DFT results

## COF2-loss channel of HF2Si–OCF3
ωB97M-V (Psi4) results
activation barrier: 1.236 eV
E_rxn: -0.099 eV

## CF3COF-loss channel of F3Si–OCF2CF3
OrbMol (a learned potential, on PBE0 structures) results
activation barrier: 1.434 eV
E_rxn: -0.103 eV

## CH2O-loss channel of F3Si–OCH2F
CCSD(T) at the basis limit results
activation barrier: 1.365 eV
E_rxn: -0.007 eV

## CF2-loss channel of (H3C)(H3SiO)2Si–CF3
CCSD(T) at the basis limit results
activation barrier: 1.492 eV
E_rxn: 0.527 eV

## CF2-loss channel of H2FSi–CF3
OrbMol (a learned potential, on PBE0 structures) results
activation barrier: 1.217 eV
E_rxn: 0.540 eV

## HF + F(H3C)2Si-OCF3 reaction
MP2 (PySCF) results
activation barrier: 1.026 eV
E_rxn: -0.294 eV

## CF2-loss channel of F(HO)(H3C)Si–CF3
OrbMol (a learned potential, on PBE0 structures) results
activation barrier: 1.264 eV
E_rxn: 0.508 eV

## CF2 leaving F3Si-CF3
OrbMol (a learned potential, on PBE0 structures) results
activation barrier: 1.165 eV
E_rxn: 0.461 eV

## CO2-loss channel of (H3C)3Si–OCOF
OrbMol (a learned potential, on PBE0 structures) results
activation barrier: 1.133 eV
E_rxn: -0.802 eV

## the reaction of two HF with F3Si-OSiH3
OrbMol (a learned potential, on PBE0 structures) results
activation barrier: 0.217 eV
E_rxn: -0.058 eV

## CH2CHF-loss channel of F3Si–CH2CHF2
OrbMol (a learned potential, on PBE0 structures) results
activation barrier: 1.399 eV
E_rxn: -0.428 eV

## CO2-loss channel of F2(HO)Si–OCOF
MP2 (PySCF) results
activation barrier: 0.756 eV
E_rxn: -1.147 eV

## reaction F2(HO)Si–OH + HF + HF → products
OrbMol (a learned potential, on PBE0 structures) results
activation barrier: -0.032 eV
E_rxn: -0.336 eV

## SiF2-loss channel of HF2Si–SiF3
MP2 (PySCF) results
activation barrier: 1.970 eV
E_rxn: 1.054 eV

## H2FSi-OCH3 reacting with HF + CH3OH
OrbMol (a learned potential, on PBE0 structures) results
activation barrier: -0.344 eV
E_rxn: -0.311 eV

## reaction F2(HO)Si–OSiH3 + HF + HF → products
MP2 (PySCF) results
activation barrier: 0.134 eV
E_rxn: -0.033 eV

## C2F4-loss channel of (H3C)3Si–CF2CF3
OrbMol (a learned potential, on PBE0 structures) results
activation barrier: 2.420 eV
E_rxn: 0.233 eV

## CF2-loss channel of F2(H3SiO)Si–CF3
OrbMol (a learned potential, on PBE0 structures) results
activation barrier: 1.215 eV
E_rxn: 0.512 eV

## CF2-loss channel of (H3C)2(H3SiO)Si–CF3
MP2 (PySCF) results
activation barrier: 1.564 eV
E_rxn: 0.745 eV

## reaction F3Si–OH + HF + HF → products
MP2 (PySCF) results
activation barrier: 0.044 eV
E_rxn: -0.270 eV

## reaction F2(HO)Si–OCH3 + HF + HF → products
OrbMol (a learned potential, on PBE0 structures) results
activation barrier: -0.117 eV
E_rxn: -0.265 eV

## COF2-loss channel of H2(H3C)Si–OCF3
CCSD(T) at the basis limit results
activation barrier: 1.486 eV
E_rxn: -0.070 eV

## the reaction of HF and H2O with F3Si-OSiF3
CCSD(T) (PySCF, basis: jun-cc-pV(T+d)Z, threshold: 0.0001) results
activation barrier: 0.134 eV
E_rxn: -0.082 eV

## COF2-loss channel of F3Si–OCF3
OrbMol (a learned potential, on PBE0 structures) results
activation barrier: 1.380 eV
E_rxn: -0.124 eV

## H3Si-OSiH3 reacting with HF + CH3OH
CCSD(T) at the basis limit results
activation barrier: 0.136 eV
E_rxn: -0.179 eV